Computed values

| Crystal | Space group | Case | Theory | Remark | Result |
|---|---|---|---|---|---|
| RhV₈ | I4/mmm | - | optB86b-vdW | doubtful: it includes the strain energy of another functional's geometry | formation energy per atom -0.2 eV/atom |
| Cd₅Mg₂STe₆ | R3m | - | MS-PBEl | - | calculated Eg^dir 0.753 eV |
| AlBiInSb | Pmm2 | - | DFT (LDA) | without LO-TO splitting | highest phonon wavenumber at q = 0 (without LO–TO splitting) 295 cm^-1 |
| Al₅As₂BiSe₃ | Pmm2 | - | hybrid DFT (HSE06) | - | calculated density 4.278 g/cm³; mean distance to the closest neighbouring atom 2.429 Å; a-axis length 4.039 Å; b lattice parameter 12.02 Å; c lattice constant 5.843 Å; mean interatomic distance between arsenic and its 4 nearest neighbouring atoms 2.474 Å |
| F₆LiV | C2/m | +2.4% uniaxial deformation along [001] | r2SCAN+D3(BJ) | - | cell volume per atom 13 Å³ per atom |
| Ag₃Ca₂La | P4/mmm | lattice fixed to that of Ca₂Mg₃La | DFT-PBEsol | - | ρ × λ parallel to the c axis 16.76 10⁻¹⁶ Ω m² |
| Au₂Cu₂SbSn | I4mm | biaxially strained by +1% in the (001) plane | DFT (r2SCAN) | doubtful | strain energy 0.922 meV atom⁻¹ |
| Bi₂O₆Sr | P3̄1m | - | SCAN0 | - | calculated Eg^dir 3.788 eV |
| Mn3SnAs | P-4m2 | - | DFT-PBEsol | - | cell volume per atom 19 Å³ per atom |
| AlGa₅In₂P₈ | P3m1 | - | PET-MAD-S 1.6 (machine-learned potential) | - | single-crystal elastic constant C44 35.44 GPa; Voigt-Reuss-Hill Poisson ratio ν_VRH 0.259; empirically estimated Vickers hardness 6.575 GPa; polycrystalline longitudinal sound velocity 5.717 km s⁻¹; transverse elastic wave velocity in the polycrystal 3.262 km s⁻¹; Debye temperature ΘD from the average sound velocity 387.3 K |
| InLiTe₂ | P3̄m1 | - | MACE-MPA-0 (machine-learned potential) | - | VRH shear modulus G 11.77 GPa; Young's modulus (Voigt–Reuss–Hill average) 31.37 GPa; single-crystal elastic constant C11 53.55 GPa; single-crystal elastic constant C12 29.98 GPa; single-crystal elastic constant C13 18.82 GPa; single-crystal elastic constant C33 43.46 GPa |
| CaMo₂O₈Sr | I4̄ | - | DFT-PBEsol | - | transverse elastic wave velocity in the polycrystal 2.749 km s⁻¹; Debye temperature ΘD from the average sound velocity 383.4 K |
| AsGd₂O₂ | I4/mmm | - | SevenNet-l3i5 (machine-learned potential) | - | softest optical mode frequency at q = 0 (negative if unstable) 59.33 cm^-1 |
| AuO₂Rh | P6₃/mmc | - | LDA+U | - | calculated Eg^dir 0.902 eV |
| AlLaO₈Ta₂ | P2/m | - | MACE-MPA-0 (machine-learned potential) | - | cell volume per atom 13 Å³ per atom |
| AlF₆Y | Fm3̄m | - | DFT (r2SCAN) | - | calculated electronic band gap 8.2 eV |